{"compound": "α-Ga2O3 (R-3c) with Zr on 1.56% of the Ga sites (6.5×10²⁰ cm⁻³)", "system": "periodic array of neutral dopants, at the undoped r2SCAN lattice, no spin-orbit coupling", "method": "LAK on r2SCAN geometries", "remark": "the same calculation in HSE06 missed its lab check", "calculated shift in bandgap energy from the undoped to the doped crystal (host-like band edges) [eV]": 0.060}
{"compound": "F-43m phase of ZnTe with N-for-Te substitution at 6.25% of the Te positions (doping level 1.1×10²¹ cm⁻³)", "system": "periodic array of neutral dopants, at the undoped r2SCAN+rVV10 lattice, no spin-orbit coupling", "method": "HSE06 on r2SCAN geometries", "remark": "this method missed its lab check", "calculated shift in bandgap energy from the undoped to the doped crystal (host-like band edges) [eV]": -0.560}
{"compound": "MgZnO2 (Pmc21) with Sb on 6.25% of the Zn sites (1.3×10²¹ cm⁻³)", "system": "ordered alloy, periodic array of neutral dopants, at the undoped r2SCAN lattice, site symmetry m, no spin-orbit coupling", "method": "TASK on r2SCAN geometries", "remark": "the same calculation in HSE06 missed its lab check; another form is close in energy, and other methods may prefer it; dopant states pin the Fermi level, so the carrier count is an estimate", "calculated shift in bandgap energy from the undoped to the doped crystal (host-like band edges) [eV]": 0.241}
{"compound": "InGaZnO4 (R3m) with Sb on 25% of the Ga sites (3.1×10²¹ cm⁻³)", "system": "crystal with Ga and Zn in separate layers, periodic array of neutral dopants, at the undoped r2SCAN lattice, site symmetry m, no spin-orbit coupling", "method": "DFT-r2SCAN", "remark": "not checked against measurements; other states lie between the host-like edges", "calculated shift in bandgap energy from the undoped to the doped crystal (host-like band edges) [eV]": 0.961}
{"compound": "F-43m phase of BP with Si-for-P substitution at 3.12% of the P positions (doping level 1.3×10²¹ cm⁻³)", "system": "periodic array of neutral dopants, at the undoped r2SCAN lattice, no spin-orbit coupling", "method": "LAK on r2SCAN geometries", "remark": "the same calculation in HSE06 missed its lab check", "calculated shift in bandgap energy from the undoped to the doped crystal (host-like band edges) [eV]": -0.098}
{"compound": "GaAlAs2 (P-4m2) with Be on 6.25% of the Ga sites (6.8×10²⁰ cm⁻³)", "system": "ordered alloy, periodic array of neutral dopants, at the undoped r2SCAN lattice, no spin-orbit coupling", "method": "HSE06 on r2SCAN geometries", "remark": "this method missed its lab check", "calculated shift in bandgap energy from the undoped to the doped crystal (host-like band edges) [eV]": -0.004}
{"compound": "ZnO (P63mc) with V on 1.39% of the Zn sites (5.9×10²⁰ cm⁻³)", "system": "periodic array of neutral dopants, at the undoped r2SCAN lattice, no spin-orbit coupling", "method": "LAK on r2SCAN geometries", "remark": "the same calculation in HSE06 missed its lab check", "calculated shift in bandgap energy from the undoped to the doped crystal (host-like band edges) [eV]": 0.030}
{"compound": "2H-CdSe (P6₃mc) with In substituting for 2.78% of the Cd, 4.9×10²⁰ cm⁻³", "system": "periodic array of neutral dopants, at the undoped r2SCAN+rVV10 lattice, no spin-orbit coupling", "method": "HSE06 on r2SCAN geometries", "remark": "this method missed its lab check", "calculated shift in bandgap energy from the undoped to the doped crystal (host-like band edges) [eV]": -0.107}
{"compound": "F-43m phase of AlAs with Mg-for-Al substitution at 6.25% of the Al positions (doping level 1.4×10²¹ cm⁻³)", "system": "periodic array of neutral dopants, at the undoped r2SCAN lattice, no spin-orbit coupling", "method": "TASK on r2SCAN geometries", "remark": "the same calculation in HSE06 missed its lab check", "calculated shift in bandgap energy from the undoped to the doped crystal (host-like band edges) [eV]": -0.017}
{"compound": "MgZnO₂ (Pmc21) with 12.5% of the Mg sites occupied by Ce (2.6×10²¹ cm⁻³)", "system": "ordered alloy, periodic array of neutral dopants, at the undoped r2SCAN lattice, no spin-orbit coupling", "method": "LAK on r2SCAN geometries", "remark": "the same calculation in HSE06 missed its lab check", "calculated shift in bandgap energy from the undoped to the doped crystal (host-like band edges) [eV]": 0.128}
{"compound": "MgZnO₂ (Pmc21) with 12.5% of the Mg sites occupied by Ga (2.6×10²¹ cm⁻³)", "system": "ordered alloy, periodic array of neutral dopants, at the undoped r2SCAN lattice, no spin-orbit coupling", "method": "HSE06 on r2SCAN geometries", "remark": "this method missed its lab check", "calculated shift in bandgap energy from the undoped to the doped crystal (host-like band edges) [eV]": -0.453}
{"compound": "cubic BN (F-43m) with S on 1.56% of the N sites (1.3×10²¹ cm⁻³)", "system": "periodic array of neutral dopants, at the undoped r2SCAN lattice, no spin-orbit coupling", "method": "LAK on r2SCAN geometries", "remark": "the same calculation in HSE06 missed its lab check", "calculated shift in bandgap energy from the undoped to the doped crystal (host-like band edges) [eV]": -0.169}